| crystal | case | method | remark | ground-state intrinsic atomic orbital charge q_IAO of In [e] |
|---|---|---|---|---|
| amorphous Al2O3 on amorphous InGa3Zn2O8 | In atom (bonded to 6 O at 2.05 to 2.49 Å; 2.5 Å from the defect's centre; 1.5 Å into the amorphous InGa3Zn2O8 from the interface) at an O vacancy with added 2 H (charge +2; 0.1 Å into the amorphous Al2O3 from the interface) in a stack | DFT-HSE06 | one small model of the interface; includes a wider rearrangement of the stack | 1.21 |